Simulation summary

Sn substituting for one Cu atom at a depth of 3.5 Å in Al-terminated θ-CuAl2(001) / rev-vdW-DF2 / Sn height above the topmost atoms of the clean surface: -3.18 angstrom / off-site displacement of Sn: 0.29 angstrom / nearest-neighbor Sn–Cu distance: 2.64 angstrom / nearest-neighbor Sn–Al distance: 2.75 angstrom / Bader charge of the tin atom: -1.31 e / largest shift in a host atom's position: 0.54 angstrom